Calculated properties

wurtzstannite Cu₂ZnSiSe₄ by DFT-HSE06 -> computed Eg (direct) 1.73 eV [expt.: smallest direct gap = 2.35 eV (wurtz-stannite, 300 K)]
CaCu₂O₄ (space group I4₁/a, #88) by DFT-HSE06 -> computed Eg (direct) 2.34 eV
ordered CdTe₀.₅Se₀.₅ (space group P-4m2, #115) by DFT-HSE06 -> computed Eg (direct) 1.35 eV
Ba₂SnTe₃ (space group Pnma, #62) by DFT-HSE06 -> computed Eg (direct) 1.39 eV